Computed values

At the DFT-r2SCAN level, BiAgNa₅As (P-6m2) shows a magnetic moment per atom of 0.00 μB/atom. At the DFT-r2SCAN level, RuLaGeSi₂ (I4mm) shows a mean atomic volume of 18.7 Å³/atom. According to DFT-r2SCAN, LaCo2Ge2 (I4/mmm) has a density ρ of 7.69 g cm⁻³, an energy above the lowest-energy combination of other phases of -19 meV per atom, a cohesive energy per atom of 4.76 eV/atom and a Fermi-level density of states of 0.61 per eV per atom. At the DFT-r2SCAN level, Ir₃ScLu₂ (P4/mmm) shows a mean atomic volume of 17.9 Å³/atom.